With r2SCAN + harmonic transition-state theory, we obtain for Si_2O≡Si dangling bond near the Si(001)/Al₂O₃ interface (0.6 Å into the Si from interface 1, the upper (001) face of Si against Al2O3, total charge 0, reaction: among the atoms of Si-H + HCl, a step that breaks Si-H and O-H and forms Si-Cl, Al-O and H-H) (remark: one path at one site in one model; a more direct path may be much lower; the products have a lower arrangement; only H's modes are counted; no tunnelling; not checked against measurements) a ratio of reverse rate constants for H and D, k_r(H)/k_r(D), at 125 °C of 1.8 and a ratio of reverse rate constants for H and D, k_r(H)/k_r(D), at 400 °C of 1.9.